Simulation summary

Q: What does r2SCAN+rVV10 give for a shorted capacitor of polar (Pca21) Hf0.5Zr0.5O2 (111) between Rh(111) electrodes (6 cation planes thick, ordered alloy, fcc Rh strained to fit the film, abrupt single-domain model, polarization counted from cubic fluorite, with 1/2 N added for each outermost cation at its top interface, polarized away from the top interface, at the interface that the polarization points toward) (remark: not checked against measurements)?
A: The areal density of O(film)–Rh(electrode) contacts is 6.6 per nm², the minimum O(film)–Rh(electrode) interatomic distance d_min is 2.02 Å, the average O–Rh contact length (O in the film, Rh in the electrode) is 2.06 Å, the areal density of Zr(film)–Rh(electrode) contacts is 17.7 per nm², the minimum Zr(film)–Rh(electrode) interatomic distance d_min is 2.87 Å and the average Zr–Rh contact length (Zr in the film, Rh in the electrode) is 3.37 Å.